r2SCAN+rVV10 predicts that Cr2Li2O7 (C2, no. 5) has a magnetic moment of 0.0 Bohr magnetons per atom. DFT (r2SCAN) predicts that Ni5Ba2Ge4 (C2/m, no. 12) has a magnetic moment of 0.0 Bohr magnetons per atom. r2SCAN+U predicts that K3CrO7C2 (Cmmm, no. 65) has a magnetic moment of 0.0 Bohr magnetons per atom. r2SCAN+rVV10 gives Zn2CdSe3 (Cmc21, no. 36) a magnetic moment of 0.0 Bohr magnetons per atom. rev-vdW-DF2 gives LiZrNF2 (P3m1) a magnetic moment of 0.0 Bohr magnetons per atom. DFT (r2SCAN) gives CrTiAs (I4/mmm, no. 139) a magnetic moment of 0.0 Bohr magnetons per atom. DFT (PBE) predicts that TbCo2Si2 (I4/mmm) (remark: 4f moments left out) has a magnetic moment of 0.0 Bohr magnetons per atom. DFT (r2SCAN) gives Zn2Ni2Mn (R-3m, no. 166) a magnetic moment of 0.0 Bohr magnetons per atom. DFT (r2SCAN) predicts that W3NbO8 (P1, no. 1) (remark: the magnetic order is undecided) has a magnetic moment of 0.0 Bohr magnetons per atom. DFT (PBE) predicts that Os3Ni3Ca2B4 (Imm2, no. 44) has a magnetic moment of 0.0 Bohr magnetons per atom. DFT (PBE) predicts that SiOTe (R-3) has a magnetic moment of 0.0 Bohr magnetons per atom. hybrid DFT (HSE06) predicts that ZnCa3Si5O14 (P321, no. 150) has a magnetic moment of 0.0 Bohr magnetons per atom. DFT (r2SCAN) gives ScTlCs2F6 (I4/m, no. 87) a magnetic moment of 0.0 Bohr magnetons per atom. DFT (r2SCAN) gives KRbS (Pnma, no. 62) a magnetic moment of 0.0 Bohr magnetons per atom. DFT (r2SCAN) gives K4MnPtS4 (C2/c) a magnetic moment of 0.0 Bohr magnetons per atom. DFT (r2SCAN) predicts that ZrBe2Ca2N4 (P21/c, no. 14) has a magnetic moment of 0.0 Bohr magnetons per atom. r2SCAN+rVV10 gives PaCsS3 (Pm-3m, no. 221) a magnetic moment of 0.0 Bohr magnetons per atom. DFT (PBE) predicts that ZnMo3Sc2 (P63/mmc, no. 194) has a magnetic moment of 0.0 Bohr magnetons per atom. DFT (r2SCAN) gives Sn2Y3Si (Cmcm, no. 63) a magnetic moment of 0.0 Bohr magnetons per atom. DFT (PBE) predicts that Sr2SbF7 (C2/c) has a magnetic moment of 0.0 Bohr magnetons per atom. DFT (PBE) predicts that OsZrSi (P-62m, no. 189) has a magnetic moment of 0.0 Bohr magnetons per atom. DFT (r2SCAN) gives HfFe5 (R-3m) a magnetic moment of 2.0 Bohr magnetons per atom. DFT (r2SCAN) gives PbPd2BaAs (I4/mmm, no. 139) a magnetic moment of 0.0 Bohr magnetons per atom. r2SCAN+U predicts that CrMo2O5 (P-1) (remark: the magnetic order is undecided) has a magnetic moment of 0.2 Bohr magnetons per atom.